Relaxed structures from a DFT study of SiH3SiHSiH3 adsorbed on Si-terminated NiSi2(111) precovered with 1.7 PF3 per nm²

They can include metastable forms and reference structures, such as a clean host or a free molecule. Learned potentials proposed many of the starting structures, and made any amorphous part.

A slab (F6H7Ni36P2Si75), relaxed in rev-vdW-DF2 with the first 54 atoms held:
126
Lattice="11.5344 0 0 -5.7672 9.9891 0 0 0 30" pbc="T T F"
Si 0 2.22 6
Si 3.845 2.22 6
Si 7.69 2.22 6
Si -1.922 5.55 6
Si 1.922 5.55 6
Si 5.767 5.55 6
Si -3.845 8.879 6
Si 0 8.879 6
Si 3.845 8.879 6
Ni 1.922 1.11 6.785
Ni 5.767 1.11 6.785
Ni 9.612 1.11 6.785
Ni 0 4.44 6.785
Ni 3.845 4.44 6.785
Ni 7.69 4.44 6.785
Ni -1.922 7.769 6.785
Ni 1.922 7.769 6.785
Ni 5.767 7.769 6.785
Si 0 0 7.57
Si 3.845 0 7.57
Si 7.69 0 7.57
Si -1.922 3.33 7.57
Si 1.922 3.33 7.57
Si 5.767 3.33 7.57
Si -3.845 6.659 7.57
Si 0 6.659 7.57
Si 3.845 6.659 7.57
Si 1.922 1.11 9.139
Si 5.767 1.11 9.139
Si 9.612 1.11 9.139
Si 0 4.44 9.139
Si 3.845 4.44 9.139
Si 7.69 4.44 9.139
Si -1.922 7.769 9.139
Si 1.922 7.769 9.139
Si 5.767 7.769 9.139
Ni 0 0 9.924
Ni 3.845 0 9.924
Ni 7.69 0 9.924
Ni -1.922 3.33 9.924
Ni 1.922 3.33 9.924
Ni 5.767 3.33 9.924
Ni -3.845 6.659 9.924
Ni 0 6.659 9.924
Ni 3.845 6.659 9.924
Si 0 2.22 10.709
Si 3.845 2.22 10.709
Si 7.69 2.22 10.709
Si -1.922 5.55 10.709
Si 1.922 5.55 10.709
Si 5.767 5.55 10.709
Si -3.845 8.879 10.709
Si 0 8.879 10.709
Si 3.845 8.879 10.709
Si -1.891 3.308 12.275
Si 1.959 3.308 12.275
Si 5.8 3.311 12.283
Si -3.813 6.637 12.275
Si 0.035 6.639 12.268
Si 3.882 6.639 12.275
Si -5.735 9.971 12.284
Si -1.888 9.973 12.275
Si 1.957 9.973 12.275
Ni -1.884 5.528 13.046
Ni 1.96 5.528 13.048
Ni 0.037 8.857 13.046
Ni 0.035 2.208 13.058
Ni 3.879 2.198 13.069
Ni 7.726 2.199 13.071
Ni 5.803 5.53 13.068
Ni -3.801 8.854 13.056
Ni 3.873 8.855 13.057
Si 5.805 1.086 13.845
Si 3.883 4.418 13.849
Si 7.73 4.419 13.845
Si 1.957 1.086 13.859
Si 9.652 1.087 13.861
Si 0.04 4.426 13.855
Si -1.875 7.742 13.854
Si 1.955 7.742 13.853
Si 5.805 7.751 13.858
Si 0.051 2.231 15.443
Si -1.892 5.5 15.427
Si 2.004 5.503 15.43
Si -3.754 8.827 15.438
Si 3.862 8.83 15.442
Si 0.058 8.877 15.426
Si 3.891 2.184 15.473
Si 7.75 2.185 15.478
Si 5.822 5.528 15.473
Ni 5.819 1.069 16.133
Ni 3.895 4.412 16.143
Ni 7.751 4.414 16.132
Ni 1.965 1.071 16.162
Ni 9.676 1.074 16.162
Ni 0.057 4.426 16.164
Ni -1.85 7.727 16.163
Ni 1.963 7.728 16.162
Ni 5.822 7.753 16.16
Si 0.056 6.628 16.824
Si -5.713 9.958 16.815
Si -1.872 3.305 16.945
Si 1.979 3.301 16.934
Si 5.821 3.299 16.922
Si -3.787 6.627 16.924
Si 3.898 6.626 16.935
Si -1.865 9.954 16.924
Si 1.97 9.958 16.943
P 0.105 6.632 19.245
P -5.739 9.96 19.174
Si 5.963 3.217 19.27
H 7.202 2.42 19.586
H 3.944 0.753 19.825
F 0.053 1.359 19.909
F 1.345 5.964 19.943
H 5.062 6.231 19.856
F -4.564 9.238 19.926
F 4.568 9.297 19.896
H 2.872 2.921 20.04
F -1.058 5.911 20.018
H 7.477 5.988 19.959
F 0.097 8.021 19.983
Si 4.133 2.159 20.304
Si 6.176 5.329 20.288
H 4.363 2.128 21.782
H 6.091 5.163 21.773

A slab (F6H7Ni36P2Si75), relaxed in rev-vdW-DF2 with the first 54 atoms held:
126
Lattice="11.5344 0 0 -5.7672 9.9891 0 0 0 30" pbc="T T F"
Si 0 2.22 6
Si 3.845 2.22 6
Si 7.69 2.22 6
Si -1.922 5.55 6
Si 1.922 5.55 6
Si 5.767 5.55 6
Si -3.845 8.879 6
Si 0 8.879 6
Si 3.845 8.879 6
Ni 1.922 1.11 6.785
Ni 5.767 1.11 6.785
Ni 9.612 1.11 6.785
Ni 0 4.44 6.785
Ni 3.845 4.44 6.785
Ni 7.69 4.44 6.785
Ni -1.922 7.769 6.785
Ni 1.922 7.769 6.785
Ni 5.767 7.769 6.785
Si 0 0 7.57
Si 3.845 0 7.57
Si 7.69 0 7.57
Si -1.922 3.33 7.57
Si 1.922 3.33 7.57
Si 5.767 3.33 7.57
Si -3.845 6.659 7.57
Si 0 6.659 7.57
Si 3.845 6.659 7.57
Si 1.922 1.11 9.139
Si 5.767 1.11 9.139
Si 9.612 1.11 9.139
Si 0 4.44 9.139
Si 3.845 4.44 9.139
Si 7.69 4.44 9.139
Si -1.922 7.769 9.139
Si 1.922 7.769 9.139
Si 5.767 7.769 9.139
Ni 0 0 9.924
Ni 3.845 0 9.924
Ni 7.69 0 9.924
Ni -1.922 3.33 9.924
Ni 1.922 3.33 9.924
Ni 5.767 3.33 9.924
Ni -3.845 6.659 9.924
Ni 0 6.659 9.924
Ni 3.845 6.659 9.924
Si 0 2.22 10.709
Si 3.845 2.22 10.709
Si 7.69 2.22 10.709
Si -1.922 5.55 10.709
Si 1.922 5.55 10.709
Si 5.767 5.55 10.709
Si -3.845 8.879 10.709
Si 0 8.879 10.709
Si 3.845 8.879 10.709
Si -1.892 3.31 12.274
Si 1.959 3.308 12.273
Si 5.8 3.312 12.278
Si -3.814 6.638 12.276
Si 0.036 6.636 12.265
Si 3.881 6.64 12.276
Si -5.735 9.971 12.277
Si -1.889 9.973 12.275
Si 1.955 9.971 12.275
Ni 0.036 2.205 13.055
Ni 3.883 2.201 13.071
Ni 7.722 2.199 13.068
Ni -1.88 5.531 13.052
Ni 1.959 5.527 13.056
Ni 5.801 5.528 13.071
Ni 0.036 8.849 13.051
Ni -3.807 8.86 13.054
Ni 3.876 8.859 13.062
Si 5.805 1.079 13.835
Si 9.653 1.09 13.849
Si 7.733 4.42 13.84
Si -1.886 7.746 13.85
Si 1.96 7.743 13.846
Si 1.955 1.088 13.853
Si 0.04 4.419 13.855
Si 3.881 4.418 13.854
Si 5.806 7.752 13.852
Si 0.054 2.195 15.441
Si -1.865 5.516 15.433
Si 1.986 5.51 15.439
Si -3.791 8.848 15.44
Si 0.056 8.841 15.431
Si 3.897 2.185 15.473
Si 7.74 2.191 15.468
Si 5.821 5.525 15.476
Si 3.893 8.85 15.452
Ni 5.818 1.055 16.116
Ni 9.67 1.085 16.144
Ni 3.897 4.408 16.15
Ni 7.757 4.421 16.123
Ni 1.975 7.727 16.142
Ni 1.967 1.077 16.156
Ni 0.059 4.41 16.16
Ni -1.869 7.734 16.151
Ni 5.821 7.751 16.153
Si -1.873 3.308 16.901
Si 1.981 3.303 16.907
Si 5.829 3.288 16.91
Si -3.789 6.624 16.897
Si 0.054 6.631 16.858
Si 3.896 6.625 16.917
Si -5.717 9.966 16.886
Si -1.867 9.952 16.883
Si 1.965 9.954 16.905
Si 6.081 3.109 19.245
H 7.497 2.633 19.419
P 3.714 9.011 19.42
H 6.601 6.246 19.572
H 3.227 1.756 19.685
H 5.042 0.147 19.93
F -1.51 5.646 19.986
F 9.269 0.463 20.075
P -0.222 6.581 20.135
Si 4.61 1.55 20.216
F 0.878 5.427 20.164
H 4.337 5.569 20.175
F 2.544 8.261 20.217
Si 5.784 5.202 20.266
F 4.917 8.557 20.373
H 4.591 1.759 21.697
H 6.187 5.131 21.701
F -0.321 6.808 21.709

A slab (F6H7Ni36P2Si75), relaxed in rev-vdW-DF2 with the first 54 atoms held:
126
Lattice="11.5344 0 0 -5.7672 9.9891 0 0 0 30" pbc="T T F"
Si 0 2.22 6
Si 3.845 2.22 6
Si 7.69 2.22 6
Si -1.922 5.55 6
Si 1.922 5.55 6
Si 5.767 5.55 6
Si -3.845 8.879 6
Si 0 8.879 6
Si 3.845 8.879 6
Ni 1.922 1.11 6.785
Ni 5.767 1.11 6.785
Ni 9.612 1.11 6.785
Ni 0 4.44 6.785
Ni 3.845 4.44 6.785
Ni 7.69 4.44 6.785
Ni -1.922 7.769 6.785
Ni 1.922 7.769 6.785
Ni 5.767 7.769 6.785
Si 0 0 7.57
Si 3.845 0 7.57
Si 7.69 0 7.57
Si -1.922 3.33 7.57
Si 1.922 3.33 7.57
Si 5.767 3.33 7.57
Si -3.845 6.659 7.57
Si 0 6.659 7.57
Si 3.845 6.659 7.57
Si 1.922 1.11 9.139
Si 5.767 1.11 9.139
Si 9.612 1.11 9.139
Si 0 4.44 9.139
Si 3.845 4.44 9.139
Si 7.69 4.44 9.139
Si -1.922 7.769 9.139
Si 1.922 7.769 9.139
Si 5.767 7.769 9.139
Ni 0 0 9.924
Ni 3.845 0 9.924
Ni 7.69 0 9.924
Ni -1.922 3.33 9.924
Ni 1.922 3.33 9.924
Ni 5.767 3.33 9.924
Ni -3.845 6.659 9.924
Ni 0 6.659 9.924
Ni 3.845 6.659 9.924
Si 0 2.22 10.709
Si 3.845 2.22 10.709
Si 7.69 2.22 10.709
Si -1.922 5.55 10.709
Si 1.922 5.55 10.709
Si 5.767 5.55 10.709
Si -3.845 8.879 10.709
Si 0 8.879 10.709
Si 3.845 8.879 10.709
Si -1.892 3.308 12.259
Si 1.958 3.306 12.264
Si 5.797 3.323 12.283
Si -3.819 6.645 12.275
Si 0.028 6.646 12.263
Si 3.879 6.64 12.274
Si -5.73 9.961 12.274
Si -1.905 9.963 12.283
Si 1.965 9.962 12.282
Ni 0.033 2.202 13.04
Ni 7.726 2.201 13.042
Ni -1.887 5.523 13.044
Ni 1.942 5.526 13.037
Ni 3.878 2.196 13.052
Ni 5.804 5.553 13.105
Ni -3.83 8.845 13.127
Ni 3.904 8.847 13.1
Ni 0.028 8.862 13.054
Si 1.959 1.098 13.834
Si 5.805 1.091 13.825
Si 9.648 1.095 13.833
Si 0.034 4.415 13.835
Si 3.873 4.418 13.826
Si 7.73 4.414 13.84
Si -1.879 7.738 13.834
Si 1.955 7.744 13.826
Si 5.801 7.742 13.985
Si 0.061 2.208 15.396
Si 7.743 2.194 15.419
Si -1.851 5.51 15.401
Si 1.946 5.508 15.392
Si 0.052 8.855 15.447
Si 3.912 2.19 15.45
Si 5.824 5.546 15.504
Si -3.823 8.831 15.54
Si 3.929 8.836 15.497
Ni 1.982 1.089 16.123
Ni 5.84 1.089 16.111
Ni 9.672 1.09 16.126
Ni 3.89 4.409 16.113
Ni 7.751 4.405 16.134
Ni -1.863 7.727 16.121
Ni 1.97 7.737 16.114
Ni 0.051 4.407 16.154
Ni 5.814 7.736 16.526
Si 0.062 0.125 16.947
Si -1.871 3.298 16.851
Si 1.976 3.302 16.866
Si 5.818 3.289 16.922
Si 3.748 6.542 16.918
Si -3.662 6.557 16.946
Si 0.056 6.631 16.889
Si -1.842 9.962 16.917
Si 1.974 9.97 16.879
P 5.716 7.698 18.655
Si -1.694 9.953 19.285
F 5.705 6.314 19.427
F 4.496 8.373 19.409
F -4.675 8.378 19.518
H 6.756 1.684 19.748
H 3.067 2.945 19.707
H 1.43 9.275 19.72
H 1.227 1.359 19.835
H -2.109 8.598 19.772
F -2.142 5.408 19.945
Si 6.23 0.343 20.15
Si 2.653 1.598 20.209
P -1.696 3.907 20.248
F -0.12 4.149 20.227
H 6.112 0.303 21.642
H 2.784 1.576 21.699
F -1.888 3.955 21.831

A slab (F6H7Ni36P2Si75), relaxed in rev-vdW-DF2 with the first 54 atoms held:
126
Lattice="11.5344 0 0 -5.7672 9.9891 0 0 0 30" pbc="T T F"
Si 0 2.22 6
Si 3.845 2.22 6
Si 7.69 2.22 6
Si -1.922 5.55 6
Si 1.922 5.55 6
Si 5.767 5.55 6
Si -3.845 8.879 6
Si 0 8.879 6
Si 3.845 8.879 6
Ni 1.922 1.11 6.785
Ni 5.767 1.11 6.785
Ni 9.612 1.11 6.785
Ni 0 4.44 6.785
Ni 3.845 4.44 6.785
Ni 7.69 4.44 6.785
Ni -1.922 7.769 6.785
Ni 1.922 7.769 6.785
Ni 5.767 7.769 6.785
Si 0 0 7.57
Si 3.845 0 7.57
Si 7.69 0 7.57
Si -1.922 3.33 7.57
Si 1.922 3.33 7.57
Si 5.767 3.33 7.57
Si -3.845 6.659 7.57
Si 0 6.659 7.57
Si 3.845 6.659 7.57
Si 1.922 1.11 9.139
Si 5.767 1.11 9.139
Si 9.612 1.11 9.139
Si 0 4.44 9.139
Si 3.845 4.44 9.139
Si 7.69 4.44 9.139
Si -1.922 7.769 9.139
Si 1.922 7.769 9.139
Si 5.767 7.769 9.139
Ni 0 0 9.924
Ni 3.845 0 9.924
Ni 7.69 0 9.924
Ni -1.922 3.33 9.924
Ni 1.922 3.33 9.924
Ni 5.767 3.33 9.924
Ni -3.845 6.659 9.924
Ni 0 6.659 9.924
Ni 3.845 6.659 9.924
Si 0 2.22 10.709
Si 3.845 2.22 10.709
Si 7.69 2.22 10.709
Si -1.922 5.55 10.709
Si 1.922 5.55 10.709
Si 5.767 5.55 10.709
Si -3.845 8.879 10.709
Si 0 8.879 10.709
Si 3.845 8.879 10.709
Si -1.891 3.313 12.269
Si 1.958 3.315 12.268
Si 5.801 3.313 12.272
Si -3.813 6.635 12.271
Si 0.027 6.64 12.276
Si 3.885 6.639 12.282
Si -5.735 9.965 12.27
Si -1.889 9.968 12.269
Si 1.957 9.973 12.275
Ni 0.041 2.199 13.04
Ni 3.878 2.198 13.056
Ni 7.724 2.21 13.067
Ni -1.896 5.524 13.081
Ni 1.954 5.534 13.058
Ni 5.815 5.519 13.084
Ni -3.806 8.854 13.053
Ni 0.034 8.861 13.059
Ni 3.878 8.862 13.067
Si 1.96 1.082 13.828
Si 5.806 1.09 13.842
Si 9.652 1.097 13.849
Si 0.037 4.416 13.845
Si 3.88 4.419 13.843
Si 7.728 4.413 13.911
Si -1.883 7.75 13.853
Si 5.807 7.746 13.851
Si 1.958 7.751 13.86
Si 0.093 2.177 15.406
Si 3.892 2.186 15.431
Si 7.741 2.185 15.443
Si 1.976 5.526 15.441
Si -3.787 8.846 15.429
Si 0.057 8.854 15.445
Si -1.876 5.518 15.459
Si 5.842 5.503 15.48
Si 3.9 8.855 15.455
Ni 1.983 1.064 16.121
Ni 5.831 1.083 16.131
Ni 9.68 1.097 16.147
Ni 0.055 4.406 16.144
Ni 3.893 4.416 16.129
Ni 5.824 7.734 16.143
Ni -1.864 7.734 16.154
Ni 1.977 7.749 16.163
Ni 7.757 4.388 16.292
Si -1.813 3.282 16.858
Si 1.977 3.29 16.904
Si 5.749 3.271 16.949
Si 0.067 6.633 16.895
Si 3.891 6.633 16.899
Si -3.791 6.678 16.92
Si -5.704 9.964 16.877
Si -1.861 9.963 16.899
Si 1.982 9.971 16.925
Si 7.996 3.993 18.654
H 7.712 2.555 19.02
H 5.347 5.811 19.241
P 3.779 2.147 19.253
H -1.099 5.89 19.466
H -0.39 3.569 19.707
F 4.219 8.679 19.843
Si -1.53 4.515 19.872
F 2.582 1.383 20.002
Si 6.59 5.396 19.959
F 4.968 1.506 20.109
F 3.668 3.51 20.085
P 5.578 9.463 20.153
F 10.708 0.927 20.316
H 7.371 6.618 20.327
H 6.246 4.637 21.198
H -1.961 4.536 21.307
F 5.661 9.104 21.705
